Computed values

At the HSE06 level, orthorhombic Ba$_{2}$CuO$_{3}$ (Immm, no. 71) (uniaxial [001] strain of +1%, laterally clamped) shows an average DOS within approximately ±0.2 eV of the Fermi level of 0.090 states/eV per atom, a strain energy per atom of 0.819 meV/atom and a stress along the uniaxial loading direction (positive for tension) of 1.451 GPa. At the r2SCAN level, tetragonal Pd$_{2}$CuGa (P4/mmm, no. 123) shows an average DOS within approximately ±0.2 eV of the Fermi level of 0.176 states/eV per atom and an average Fermi velocity of 6.324 10⁵ m/s. According to r2SCAN, tetragonal TiNi$_{2}$Si$_{2}$ (I4/mmm, no. 139) has an average DOS within approximately ±0.2 eV of the Fermi level of 0.733 states/eV per atom. According to optB88-vdW, cubic ZnPt (Pm$\bar{3}$m, no. 221) has an average DOS within approximately ±0.2 eV of the Fermi level of 0.470 states/eV per atom. At the r2SCAN+SOC level, tetragonal Co$_{2}$HfSi$_{2}$ (I4/mmm, no. 139) ((100) in-plane biaxial strain of +3%) shows an average DOS within approximately ±0.2 eV of the Fermi level of 0.433 states/eV per atom, a strain energy per atom of 25.85 meV/atom and an average in-plane normal stress (+ tensile, − compressive) of 10.06 GPa. At the HISS level, NbW2S4Te2 (Cm) (at 1.5 GPa) shows an average DOS within approximately ±0.2 eV of the Fermi level of 0.252 states/eV per atom. According to r2SCAN+D3(BJ)-ATM, monoclinic Zr$_{5}$Mo (C2/m, no. 12) has an average DOS within approximately ±0.2 eV of the Fermi level of 1.210 states/eV per atom. According to r2SCAN, cubic Mn$_{2}$FeSi (F$\bar{4}$3m, no. 216) (in the Mn$_{2}$FeGe lattice) has an average DOS within approximately ±0.2 eV of the Fermi level of 0.605 states/eV per atom, an average Fermi velocity of 3.425 10⁵ m/s, an electron spin polarization in an energy window around E$_{F}$ of 1.85 % and a largest atomic spin magnetic moment of 3.407 μB.